r2SCAN ΔSCF on r2SCAN+rVV10 geometries gives an O atom (in C4CoO4; bonded to C; O-C 1.14 Å; one of 2 alike) of reacted Co2(CO)8 (split into 2 × C4CoO4 (on Cu)) on clean (111) surface of copper (areal coverage of 1.14 per square nanometer) (remark: not checked against measurements; other products may be lower; a charge-transfer final state, so the main line may lie higher) a ΔEB(O 1s) + Φ(adsorbate-free surface), relative to the average over 6 O bonded to C in gaseous Co₂(CO)₈ of -2.06 eV and a final-state (screening) part of the O 1s shift (relative to O bonded to C in gaseous Co2(CO)8, a mean over 6 such atoms, after adding the adsorbate-free surface's work function) of -1.79 eV.

r2SCAN meta-GGA predicts that Sr-substituted polar orthorhombic Hf₀.₅Zr₀.₅O₂ with Sr on 6.25% of cation sites and 3.12% of the O sites vacant to compensate it (Hf₁₅Zr₁₅Sr₂O₆₂ SQS (one configuration), (001) film, in-plane strain +2% biaxial, single domain, long axis labelled 1, polarization axis labelled 3 with its sense taken from the fluorite parent) (remark: not checked against measurements) has an elastic stiffness C11 of 197 GPa, an elastic stiffness C22 of 315 GPa, an elastic stiffness C33 of 321 GPa, an elastic stiffness C23 of 92 GPa, an elastic stiffness C13 of 59 GPa and an elastic stiffness C12 of 52 GPa.

r2SCAN meta-GGA gives Si_La-Hᵢ in A-La₂O₃ (q = -2) (remark: such values missed their lab check, which had only other elements) an initial-state La 3d BE shift vs. pristine bulk (one atom, 2.0 Å from defect center) of -0.11 eV, an initial-state La 3d BE shift vs. pristine bulk (one atom, 2.5 Å from defect center) of 0.07 eV, an initial-state La 3d BE shift vs. pristine bulk (one atom, 2.6 Å from defect center) of -0.05 eV, an initial-state La 3d BE shift vs. pristine bulk (one atom, 4.4 Å from defect center) of 0.00 eV, an initial-state La 3d BE shift vs. pristine bulk (one atom, 4.5 Å from defect center) of -0.39 eV and an initial-state La 3d BE shift vs. pristine bulk (one atom, 4.7 Å from defect center) of 0.00 eV.

ωB97M-V/C-PCM//B3LYP-D4 gives H₂O₂ oxidation of the Si-Si bond in SiF₃-SiF₃, a cluster model of silicon, in water (1 M etchant, +3 explicit H2O, multi-step oxidation) (remark: this method missed its lab check; no saddle was found, so a constrained structure stands in for it) a free energy of the sixth transition state (Si-O bond breaking) relative to the isolated reactants at 25 °C of 13.9 kJ/mol.

rev-vdW-DF2 with HSE06 band edges gives the I_As defect in luzonite AlGa₃As₄ (P4̄3m) (ordered alloy, elemental reference states for all atomic chemical potentials) (remark: not checked against measurements) a formation energy with the Fermi level at midgap of 1.84 eV and a most stable charge state with the Fermi level at midgap of 2 e.

r2SCAN+rVV10 predicts that the reaction CH3* → CH2* + H* (decomposition of an adsorbed fragment; the group's H moves to a surface Ga atom that is two bonds from its site, and its C atom bonds to a surface Sb atom that is bonded to its site) at two bonded surface atoms (Ga-CH3 and Sb-H) on otherwise uncovered (110) surface of GaSb (cell cross-section 1.58 nm² parallel to the surface) (remark: a structure isn't fully relaxed) has a zero-point correction to the activation barrier of -0.20 eV.

r2SCAN ΔSCF on r2SCAN+rVV10 geometries predicts that a Ta atom (bonded to 5 F, and to 2 O of the surface) of intact adsorbed TaF5 on amorphous HfO₂ surface with OH at an areal density of 6.7 nm⁻² (areal coverage of 0.84 per square nanometer) (remark: not checked against measurements; one small patch, and a learned potential made the glass; less sure, as electrons probably drifted into a level that the hole pulls down; less sure for a transition metal in a compound) has a Ta 4f7/2 binding energy shift relative to Ta bonded to 5 F in gas-phase TaF₅ of -3.30 eV and a final-state effect on the Ta 4f7/2 core-electron binding energy shift from Ta bonded to 5 F in gaseous TaF₅ of -1.92 eV.

harmonic transition-state theory on RPBE//rev-vdW-DF2 predicts that the reaction Si2H6* + Cl* → SiH3SiH2* + HCl* on Ni-terminated δ-Ni2Si(100) (axes b < a < c) precovered with 5.7 Cl per nm² (1.05 nm² cell) (remark: the layer rearranges into a higher form than its reference, and a lower one may exist; it may split as it lands) has a log10 of the site-normalized forward rate constant in s⁻¹ at unit coverages, 200 °C of -2.2, a log10 of the site-normalized forward rate constant in s⁻¹ at unit coverages, 300 °C of 0.6 and a log10 of the site-normalized forward rate constant in s⁻¹ at unit coverages, 400 °C of 2.5.

HSE06 hybrid DFT predicts that the F-decorated V_O near the interface between SiO₂ and the polar Al₀.₂₅Ga₀.₇₅N surfaces (1.0 Å inside a-SiO₂, from interface 1, the metal face (0001) of Al₀.₂₅Ga₀.₇₅N against SiO₂) (remark: one site in one model) has an integrated spin density in charge state -1 of 0.00 μ_B, a d(F–Si), shortest bond of the F atom, q = -1 of 1.736 angstrom and an IAO atomic charge of F for the defect in charge state -1 of -0.47 e.

PW6B95-D3(BJ)//ωB97X-D3(BJ) gives gaseous Cu(NH2)2I (remark: spin-contaminated) a ΔE(singlet → triplet) of 14.0 kJ/mol.

HISS gives a Ga dangling bond (backed by three N) with Ge in place of the Ga near the interface of Si3N4 on the polar faces of GaN (0.6 Å into the GaN from interface 1, the Ga face, (0001), of GaN against Si3N4) (remark: one site in one model; the same calculation in HSE06 missed its lab check) a (+2/+1) charge transition level above the VBM of GaN of 1.38 eV and a (+1/0) charge transition level above the VBM of GaN of 1.87 eV.

GGA-PBEsol gives polar orthorhombic (Pca21) ZrO2 with C on 3.12% of the anion sites and compensating vacancies on 3.12% of the O sites (stress-free, Zr32C2O60 cell) (remark: not checked against measurements) a Hill bulk modulus, BH of 209 GPa and a modulus of rigidity (Hill average) of 92 GPa.

r2SCAN ΔSCF on r2SCAN+rVV10 geometries gives a surface O atom (bonded to H and 2 Al, and to Zr of the adsorbate; donating 2 H bonds to O; level with the adsorbate-free surface's top heavy atom) beside the adsorbed product of the step O-H* + Zr(NEtMe)4 → O-Zr(NEtMe)3* + HNEtMe on hydroxylated α-Al2O3(0001), with 15.3 bridging OH per nm² (coverage 0.73 per nm²) (remark: its lab check passed, but had no case like this; the product may have lower forms) a binding energy Eb of the oxygen 1s level with respect to the vacuum level of the surface without adsorbates (calibrated to one measured line) of 535.58 eV, an EB(O 1s) − EB(substrate O 1s) of 1.34 eV, a ΔBE_initial(O 1s) vs. substrate peak of 0.93 eV and a relaxation contribution to the O 1s chemical shift with respect to the substrate peak of 0.41 eV.

optB88-vdW//rev-vdW-DF2 gives the reaction Ni(CH2CHCH2)2(g) + 2 SiH3N(CH3)2(g) → NiSi2(s) + CH3CHCH2(g) + 2 HN(CH3)2(g) + CH2CCH2(g) + 2 H2(g) (remark: this method missed its lab check, putting depositions too far uphill) a ΔEel for the reaction of -0.33 eV, a Gibbs free energy change at 200 °C for gaseous reactants and products each at 1 bar of -2.19 eV, a Gibbs free energy change at 300 °C for gaseous reactants and products each at 1 bar of -2.58 eV and a Gibbs free energy change at 400 °C for gaseous reactants and products each at 1 bar of -2.96 eV.

r2SCAN+rVV10//rev-vdW-DF2 predicts that CH₂CHCHCH(ads) on Rh(100) (remark: the same calculation in rev-vdW-DF2 missed its lab check) has a ΔE_form (ref. CH₄(g) and H₂(g)) of 2.80 eV.

HSE06 on r2SCAN geometries gives an O atom (bonded to 3 In and 1 Ga at 1.96 to 2.25 Å) in non-crystalline In-Ga oxide of metal composition In:Ga = 2:1 (melt-quench model no. 5, without defects) (remark: such values missed their lab check; a learned potential made the glass) a ¹⁷O quadrupole coupling constant (C_Q) of -2.22 MHz.